Calculated properties

compound	space group	case	experiment	functional	result
GaAl4P2Sb3	R3m	-2.25% biaxial strain in (10-10), no Poisson relaxation	-	GGA-PBEsol	energy relative to the unstrained cell 13.11 meV/atom; mean in-plane stress, positive in tension -3.748 GPa
rock-salt TiN	Fm-3m	+1% uniaxial strain along [001], other dimensions held	unstrained TiN (rock-salt (B1), Fm-3m): band gap 0 eV (a metal, no gap)	r²SCAN	computed band gap 0.00 eV